{"formula": "Sr2NbO3N", "sg": "Cmcm", "xc": "r2SCAN + SOC", "spin-orbit-induced spin splitting in the valence band [meV]": 0.00, "valence-band spin-splitting coefficient α [eV Å]": 0.00, "CB spin splitting [meV]": 0.00, "spin-splitting strength α in the conduction band [eV Å]": 0.00}
{"formula": "Ba4PAt3", "sg": "Cmmm, #65", "xc": "r2SCAN+rVV10", "wavelength at the reflectance minimum [nm]": 660, "reflectance at the dip [%]": 6}